DFT results

compound	space group	method	result	experiment
HfTi<sub>2</sub>Co<sub>4</sub>Sn<sub>2</sub>Sb	Imm2, orthorhombic	GGA-PBEsol	mass density 9.13 g/cc; decomposition energy (negative if stable) 62 meV/atom; DOS at E<sub>F</sub> 0.51 per eV per atom	-
MgAlBO<sub>4</sub>	Pnma, orthorhombic	r²SCAN	mass density 3.46 g/cc; decomposition energy (negative if stable) -12 meV/atom; cohesive energy (E<sub>coh</sub>) 6.29 eV/atom	density = 3.46 g/cm³ (sinhalite, single crystal)
YCu<sub>5</sub>O<sub>4</sub>	P2/c, monoclinic	r²SCAN	mass density 5.92 g/cc; decomposition energy (negative if stable) 54 meV/atom; cohesive energy (E<sub>coh</sub>) 4.79 eV/atom	-
FeB-type TiSi	Pnma, orthorhombic	r²SCAN	mass density 4.28 g/cc; decomposition energy (negative if stable) -45 meV/atom; cohesive energy (E<sub>coh</sub>) 5.47 eV/atom; DOS at E<sub>F</sub> 0.24 per eV per atom	density = 4.34 g/cm³ (orthorhombic, printed as specific gravity)
ZrTiO<sub>4</sub>	Cmmm, orthorhombic	r²SCAN	mass density 4.84 g/cc; decomposition energy (negative if stable) 79 meV/atom; cohesive energy (E<sub>coh</sub>) 7.08 eV/atom	ZrTiO4 (orthorhombic, Pbcn): density = 5.15 g/cm³ (theoretical density from unit cell)
YZn<sub>2</sub>MoO<sub>6</sub>	Pc, monoclinic	r²SCAN	mass density 5.66 g/cc; decomposition energy (negative if stable) 63 meV/atom; cohesive energy (E<sub>coh</sub>) 5.33 eV/atom	-
Mn<sub>3</sub>AlAs<sub>3</sub>	C222<sub>1</sub>, orthorhombic	r2SCAN+rVV10	mass density 4.72 g/cc; decomposition energy (negative if stable) 26 meV/atom; cohesive energy (E<sub>coh</sub>) 3.77 eV/atom	-
Zr2SiN4	P63/mmc	r²SCAN	mass density 5.69 g/cc; decomposition energy (negative if stable) 134 meV/atom; cohesive energy (E<sub>coh</sub>) 6.53 eV/atom	-